First-principles data

The initial uptake of tricarbonyl(cycloheptatriene)molybdenum after the inhibitor butanal (100 Pa; a full layer wherever it stays) on bare Mo(110) versus amorphous Si₃N₄ with 4.3 NH₂ and 4.3 NH per nm² (precursor partial pressure 10 Pa) was studied in transition-state theory on optB88-vdW//r2SCAN+rVV10 (no better than guessing on published processes) (remark: r2SCAN+rVV10 missed its lab check on sticking probabilities; first steps on ideal surfaces, not a film's selectivity; one patch of a glass that a learned potential made; the slab has a lower form; this approach missed its lab check on selectivity; uptake on Mo(110) may be too low), where its log10 uptake rate on Mo(110) minus log10 uptake rate on Si₃N₄ at 150 °C equals -33.5, its log10 uptake rate on Mo(110) minus log10 uptake rate on Si₃N₄ at 250 °C equals -27.6 and its log10 uptake rate on Mo(110) minus log10 uptake rate on Si₃N₄ at 350 °C equals -23.6.